DFT results

With r²SCAN, we obtain for an In atom (bonded to 5 O; 3.28 Å from the defect) at an O vacancy (charge +2; the missing O was bonded to 1 Ga and 2 Zn; nearest metals Ga at 2.0 Å, Zn at 2.1 Å, Zn at 2.7 Å, Ga at 3.1 Å and Ga at 3.1 Å) in InGaZnO4 (amorphous, quench rate = 3 K/ps) (remark: not checked against measurements; a learned potential made the glass; the structure isn't a minimum in HSE06; includes a lasting rearrangement of the glass; without the cell's charged background, about 0.2 eV higher per unit of positive charge; with the core hole its sign may differ) an initial-state In 1s binding-energy shift (relative to its element's mean in the defect-free film) of 0.18 eV and an initial-state In 1s binding-energy shift (relative to the same atom without the defect) of 0.15 eV.
Calculations on a substitutional silicon impurity at the arsenic site in GaAs (-1 charge state, 1 × 10²⁰ defects per cm³, at 300 K within the relaxation time approximation, excluding scattering by free carriers) with PBEsol (partly with r2SCAN force constants) + T-matrix and Boltzmann transport (remark: the same calculation in r2SCAN missed its lab check on dopants that give free carriers; the defect's scattering is probably a little low) yield a phonon frequency (below which 50% of the heat is carried) of 1.5 THz and a phonon mean free path (below which 50% of the heat is carried) of 240 nm.
With optB88-vdW//r2SCAN+rVV10, we obtain for a full inhibitor layer of isopropanol (bound by iPrOH + OH* → C3H7O* + H2O) on amorphous Al2O3 film surface with an areal OH density of 7.2/nm² (1.11 nm² supercell, coverage of 3.6 molecules/nm²) (remark: r2SCAN+rVV10 missed its lab check on layers' densities and losses; one patch of a glass that a learned potential made; the slab has a lower form) a mean reaction energy per molecule of -0.33 eV and a reaction energy of putting back the most weakly held molecule of -0.26 eV.
Calculations on an O vacancy with extra H and F, near the a-Al2O3/a-In3GaZn2O8 interface (z = 0.4 Å into amorphous Al2O3, with z = 0 at interface 1) with HISS (remark: one site in one model; a lower structure may be missing; not checked against measurements) yield a passivation reaction energy (negative if exothermic) exchanging atoms with H2 molecules and F2 molecules (Fermi level at mid-gap of amorphous In3GaZn2O8) of -4.70 eV and a passivation reaction energy (negative if exothermic) from HF (Fermi level at mid-gap of amorphous In3GaZn2O8) of -1.66 eV.